Simulation summary

Task: estimate the LAK on r²SCAN geometries result for a metal with a share of the trapped electrons at an O vacancy (charge 0) in reduced-density amorphous InGaZnO4 (ρ = 5.53 g cm⁻³) (remark: such values missed their lab check; a learned potential made the glass; some sites may ionize in a larger cell; some sites include a lasting rearrangement of the glass).
Answer: mean absolute ⁷¹Ga quadrupolar coupling constant C_Q over 22 sites where that atom is Ga 17.4 MHz, minimum magnitude of C_Q(⁷¹Ga) over 22 such Ga sites 4.1 MHz, greatest absolute value of e²qQ/h (C_Q) for ⁷¹Ga among 22 such sites occupied by gallium 28.0 MHz and 1σ scatter in the magnitude of C_Q(⁷¹Ga) over 22 sites occupied by Ga 6.1 MHz

Task: estimate the HSE06 on r²SCAN geometries result for a metal with a share of the trapped electrons at an O vacancy holding one H (charge -1; with two electrons trapped on metals) in am-Ga2O3 (remark: such values missed their lab check; a learned potential made the glass; some sites include a lasting rearrangement of the glass; most sites are probably less stable than at charge +1).
Answer: mean absolute ⁷¹Ga quadrupolar coupling constant C_Q over 22 sites where that atom is Ga 26.9 MHz, minimum magnitude of C_Q(⁷¹Ga) over 22 such Ga sites 16.4 MHz, greatest absolute value of e²qQ/h (C_Q) for ⁷¹Ga among 22 such sites occupied by gallium 40.7 MHz and 1σ scatter in the magnitude of C_Q(⁷¹Ga) over 22 sites occupied by Ga 6.1 MHz

Q: What does LAK on r²SCAN geometries give for the nearest metal to an H on metal at an O vacancy holding one H (charge -1; with two electrons trapped on metals) in amorphous oxide with a metal composition of In:Ga:Zn = 1:4:1 (remark: such values missed their lab check; a learned potential made the glass; some sites may ionize in a larger cell; some sites include a lasting rearrangement of the glass; most sites are probably less stable than at charge +1)?
A: The mean absolute ⁷¹Ga quadrupolar coupling constant C_Q over 6 sites where that atom is Ga is 25.9 MHz, the minimum magnitude of C_Q(⁷¹Ga) over 6 such Ga sites is 13.1 MHz, the greatest absolute value of e²qQ/h (C_Q) for ⁷¹Ga among 6 such sites occupied by gallium is 38.9 MHz, the 1σ scatter in the magnitude of C_Q(⁷¹Ga) over 6 sites occupied by Ga is 10.2 MHz, the size of the quadrupole coupling C_Q of ⁷¹Ga (mean over the 3 sites where it's bonded to 3 O and 1 H) is 26.7 MHz and the size of the quadrupole coupling C_Q of ⁷¹Ga (mean over the 3 sites where it's bonded to 4 O and 1 H) is 25.1 MHz.